Calculated properties

- orthorhombic Y-Ni-Al compound YNi2Al3 in Cmcm: DFT (r2SCAN) density 4.99 g/cm³, energy above competing phases 45 meV/atom, cohesive energy 4.67 eV/atom, states at Fermi level 0.42 per eV per atom
- rhombohedral barium thorate in R-3c: DFT (r2SCAN) formation energy -3.6 eV/atom
- tetragonal silver barium zirconium sulfide (Ag2BaZrS4) in I-42m: r²SCAN+rVV10 volume 25 Å³/atom
- tetragonal potassium lithium nickel oxide (KLiNiO2) in P4/nmm: DFT (r2SCAN) calculated least direct gap 1.74 eV